Within r2SCAN+D3(BJ), an atomically thin sheet of tetragonal HfSeTa (P4/nmm, No. 129) (1-layer) (remark: doubtful) is found to have a density of states within about 0.2 eV of the Fermi level of 0.609 states/eV per atom.
Within DFT-HSE06, the rhombohedral Au2Ni3Sn2(10-11) surface (R-3m, No. 166) (11.0 Å thick film) is found to have a density of states within about 0.2 eV of the Fermi level of 0.402 states/eV per atom.